Computed values

formula  case  theory  remark  ¹⁷O NMR quadrupolar coupling parameter C_Q [MHz]  electric-field-gradient (EFG) asymmetry η
InGaZnO4 in the amorphous phase  O atom (of a hydroxyl; neighbours In at 2.12 Å (which has 6 O), In at 2.12 Å (6 O); H at 0.963 Å; 0.96 Å from the defect) at an O vacancy holding two H (charge +2; as one H on metal and a hydroxyl; the missing O was bonded to 2 Ga and 1 Zn; nearest metals Ga at 1.8 Å, Ga at 1.9 Å, Zn at 2.5 Å, Zn at 3.9 Å and Ga at 3.9 Å)  LAK on r2SCAN geometries  such values missed their lab check; a learned potential made the glass; the sign means little, as η is near 1  -7.75  0.77